{"compound": "Au2Ga2Mg", "space_group": "No. 194", "method": "r²SCAN", "nearest-neighbour bond length d(Au–Ga) [Å]": 2.58, "nearest-neighbour bond length d(Mg–Au) [Å]": 2.86}
{"compound": "La3O6Y", "space_group": "No. 206", "method": "r²SCAN", "shear modulus G [GPa]": 45.9, "Young modulus [GPa]": 123, "negative ratio of transverse to axial strain": 0.33, "density ρ [g/cm³]": 5.70, "bulk modulus (K) [GPa]": 123, "universal elastic anisotropy index": 0.09}